formula & space group & functional & result \\
\hline
Ca$_{2}$Ir$_{2}$Ge$_{2}$C & #12 & r2SCAN & electrons per atom (filled shells, Ir 5d) 7.8; band centre from the Fermi level (filled shells, Ir 5d) -3.87 eV; electrons per atom (filled shells, Ge 4s) 1.6; band centre from the Fermi level (filled shells, Ge 4s) -9.18 eV; electrons per atom (filled shells, Ge 4p) 3.2; band centre from the Fermi level (filled shells, Ge 4p) -3.55 eV \\
BaCu$_{6}$As$_{2}$ & #123 & r2SCAN & electrons per atom (filled shells, Ba 5p) 6.0; band centre from the Fermi level (filled shells, Ba 5p) -13.83 eV; electrons per atom (filled shells, Cu 3d) 9.8; band centre from the Fermi level (filled shells, Cu 3d) -2.95 eV; electrons per atom (filled shells, As 4s) 1.8; band centre from the Fermi level (filled shells, As 4s) -11.16 eV \\
Zr$_{3}$Al$_{3}$N & #227 & r2SCAN & electrons per atom (filled shells, Zr 4d) 2.9; band centre from the Fermi level (filled shells, Zr 4d) -2.13 eV; electrons per atom (filled shells, Al 3p) 2.3; band centre from the Fermi level (filled shells, Al 3p) -3.47 eV; electrons per atom (filled shells, N 2p) 4.1; band centre from the Fermi level (filled shells, N 2p) -4.54 eV \\
C$_{7}$H$_{5}$N$_{3}$OS & #14 & r2SCAN+rVV10 & electrons per atom (filled shells, C 2p) 2.5; band centre from the valence band top (filled shells, C 2p) -5.60 eV; electrons per atom (filled shells, H 1s) 0.6; band centre from the valence band top (filled shells, H 1s) -6.63 eV; electrons per atom (filled shells, O 2p) 4.1; band centre from the valence band top (filled shells, O 2p) -6.22 eV \\
Sc$_{4}$SbP$_{2}$ & #63 & r2SCAN & electrons per atom (filled shells, Sc 3d) 1.9; band centre from the Fermi level (filled shells, Sc 3d) -2.26 eV; electrons per atom (filled shells, Sb 5s) 1.6; band centre from the Fermi level (filled shells, Sb 5s) -9.76 eV; electrons per atom (filled shells, Sb 5p) 4.1; band centre from the Fermi level (filled shells, Sb 5p) -2.95 eV \\
GdAcO3 & Pnma & r2SCAN & electrons per atom (filled shells, Gd 5d) 1.2; band centre from the valence band top (filled shells, Gd 5d) -1.97 eV; electrons per atom (filled shells, Gd 4f) 7.1; band centre from the valence band top (filled shells, Gd 4f) -1.72 eV; electrons per atom (filled shells, Ac 6d) 1.1; band centre from the valence band top (filled shells, Ac 6d) -1.83 eV \\
TlPdPS$_{4}$ & #140 & r2SCAN+rVV10 & electrons per atom (filled shells, Tl 6s) 2.0; band centre from the valence band top (filled shells, Tl 6s) -4.10 eV; electrons per atom (filled shells, Tl 6p) 0.9; electrons per atom (filled shells, Pd 4d) 8.9; band centre from the valence band top (filled shells, Pd 4d) -2.41 eV; electrons per atom (filled shells, P 3p) 2.8 \\
La$_{3}$NiAu & #12 & r2SCAN & electrons per atom (filled shells, Au 5d) 9.5; band centre from the Fermi level (filled shells, Au 5d) -4.91 eV \\
Li$_{2}$CaRuF$_{8}$ & #65 & r2SCAN & electrons per atom (filled shells, Ru 4d) 5.6; band centre from the valence band top (filled shells, Ru 4d) -3.71 eV; electrons per atom (filled shells, F 2p) 5.7; band centre from the valence band top (filled shells, F 2p) -4.07 eV \\
Sr3(Se2O5)(SeO3)Cl2 & Pnma & r2SCAN & electrons per atom (filled shells, Se 4p) 2.1; band centre from the valence band top (filled shells, Se 4p) -4.79 eV; electrons per atom (filled shells, Cl 3p) 5.8; band centre from the valence band top (filled shells, Cl 3p) -1.07 eV; electrons per atom (filled shells, O 2p) 5.0; band centre from the valence band top (filled shells, O 2p) -2.51 eV \\
ZrTi$_{2}$In$_{4}$ & #139 & r2SCAN & electrons per atom (filled shells, Zr 4d) 3.1; band centre from the Fermi level (filled shells, Zr 4d) -1.49 eV; electrons per atom (filled shells, Ti 3d) 2.9; band centre from the Fermi level (filled shells, Ti 3d) -1.39 eV; electrons per atom (filled shells, In 5s) 1.1; band centre from the Fermi level (filled shells, In 5s) -6.26 eV \\
TlTm(SO$_{4}$)$_{2}$ & #12 & r2SCAN & electrons per atom (filled shells, Tl 6s) 2.0; band centre from the valence band top (filled shells, Tl 6s) -1.70 eV; electrons per atom (filled shells, Tl 6p) 0.4; band centre from the valence band top (filled shells, Tl 6p) -3.19 eV; electrons per atom (filled shells, Tm 5d) 1.2; band centre from the valence band top (filled shells, Tm 5d) -4.23 eV \\
Hf3Mo3As2P & P-62m & r2SCAN & electrons per atom (filled shells, As 4p) 3.6; band centre from the Fermi level (filled shells, As 4p) -4.49 eV; electrons per atom (filled shells, P 3p) 3.4; band centre from the Fermi level (filled shells, P 3p) -5.20 eV \\
Sc$_{4}$NiIr$_{2}$Zn & #166 & r2SCAN & electrons per atom (filled shells, Zn 3d) 9.9; band centre from the Fermi level (filled shells, Zn 3d) -7.63 eV \\
Sn$_{3}$Sb$_{4}$ & #166 & r2SCAN+rVV10 & electrons per atom (filled shells, Sb 5p) 3.3; band centre from the Fermi level (filled shells, Sb 5p) -3.29 eV \\
Rb$_{6}$PaO$_{6}$ & #148 & r2SCAN & electrons per atom (filled shells, Rb 4p) 5.9; band centre from the Fermi level (filled shells, Rb 4p) -10.44 eV; electrons per atom (filled shells, Pa 6d) 1.8; band centre from the Fermi level (filled shells, Pa 6d) -2.12 eV; electrons per atom (filled shells, Pa 5f) 1.6; band centre from the Fermi level (filled shells, Pa 5f) -1.14 eV \\